AM05 predicts that rhombohedral RuPdF6 (R-3, No. 148) (+1% biaxial strain in the (0001) plane) (remark: doubtful: a missing or small moment may come from starting with too little spin, or none) has a density of states within about 0.2 eV of the Fermi level of 1.099 states/eV per atom, a spin polarisation near the Fermi level of 12.93 % and a largest spin moment on one atom of 1.035 μB. LAK gives K5NCl2 (R-3m) a density of states within about 0.2 eV of the Fermi level of 0.499 states/eV per atom.